| Compound | System | Functional | Largest harmonic vibrational wave number ν̃ [1/cm] |
|---|---|---|---|
| [Ti(C6H6NO6)(OH)(H2O)](aq) | distorted octahedral, singlet, ligand bound by 1 amine N and 3 carboxyl O; ligand, in any protonation state: nitrilotriacetate | B3LYP-D4/C-PCM with no outer waters | 3814 |
| aqueous [Fe(C2H3O3)(H2O)4]²⁺ | octahedral, sextet, ligand bound by 1 alcohol O and 1 carboxyl O, protonated at carboxyl O; ligand, in any protonation state: glycolate | B3LYP-D4/C-PCM with no outer waters | 3809 |
| [Cu(CO3)(H2O)2]⁻(aq) | T-shaped, singlet, ligand bound by 1 O; ligand, in any protonation state: carbonate | B3LYP-D4/C-PCM with no outer waters | 3815 |
| [Pd(NH2OH)(OH)(H2O)2]⁺ cation in water | square planar, singlet, ligand bound by 1 amine N, protonated at O on N; ligand, in any protonation state: hydroxylamine | B3LYP-D4/C-PCM with no outer waters | 3790 |
| aqueous [Fe(NH2OH)2(H2O)4]²⁺ | octahedral, quintet, ligand bound by 2 O on N, protonated at amine N ×2; ligand, in any protonation state: hydroxylamine | B3LYP-D4/C-PCM with no outer waters | 3834 |
| aqueous [Ag(C3H2O4)(H2O)2]⁻ | roughly seesaw, singlet, ligand bound by 2 carboxyl O; ligand, in any protonation state: malonate | B3LYP-D4/C-PCM with no outer waters | 3826 |
| [Co(C2H3O2)(H2O)5]²⁺ complex in water | octahedral, singlet, ligand bound by 1 carboxyl O; ligand, in any protonation state: acetate | B3LYP-D4/C-PCM with no outer waters | 3768 |
| [GaF2(H2O)4]⁺ cation in water | octahedral, singlet | B3LYP-D4/C-PCM with no outer waters | 3802 |
| [Fe(C2H4NO2)(H2O)4]²⁺ complex in water | octahedral, sextet, ligand bound by 1 O on N and 1 carbonyl O, protonated at amide N; ligand, in any protonation state: acetohydroxamate | B3LYP-D4/C-PCM with no outer waters | 3816 |
| [Co(CH2N5)(OH)(H2O)3](aq) | trigonal bipyramidal, quartet, ligand bound by 1 ring N; ligand, in any protonation state: 5-aminotetrazolate | B3LYP-D4/C-PCM with no outer waters | 3830 |
| aqueous [Zn(OH)(H2O)5]⁺ | octahedral, singlet | B3LYP-D4/C-PCM with no outer waters | 3832 |
| aqueous [NbF5(OH)]⁻ | octahedral, singlet | B3LYP-D4/C-PCM with no outer waters | 3850 |